Computed values

At the LAK on r2SCAN geometries level, a Ga atom (bonded to 4 O at 1.83 to 1.93 Å) in reduced-density amorphous InGaZnO₄ (ρ = 5.24 g cm⁻³) (defect-free, melt-quenched sample 8) (remark: such values missed their lab check; a learned potential made the glass) shows a ⁷¹Ga quadrupolar coupling constant C_Q of -11.3 MHz.